Calculated properties

SiO2 (nitrided) on SiC (4H polytype, polar planes), Si atom (bonded to 1 H at 1.47 Å, 3 O at 1.71 to 1.75 Å and 1 N at 1.89 Å; bonded to the added H; 2.4 Å into the amorphous SiO2 from the interface at the Si face (0001) of 4H-SiC) at interstitial H (charge -1; 2.1 Å into the amorphous SiO2 from the interface at the Si face (0001) of 4H-SiC) in a stack by HSE06 (remark: one small model of the interface) -> q_IAO(Si) in the ground state 1.45 e